Calculated properties

Q: What does SCAN+rVV10 give for Al8AsP3Sb4 [R-3m] (remark: doubtful: it includes the strain energy of another functional's geometry)?
A: The ΔH_mix relative to Al2AsSb (R-3m) and Al2PSb (R-3m) is 2.997 meV per atom.